First-principles data

[r2SCAN] orthorhombic CuCs3O3 (Cmcm): mean atomic volume = 24.9 Å^3/atom
[r2SCAN+U fit to orders] triclinic Ti3Fe4NiO12 (P1), transition: Curie: mean-field estimate of the Curie point from J_ij fitted to spin-configuration energies = 211 K, Weiss constant from a fit to ordered spin states = 25 K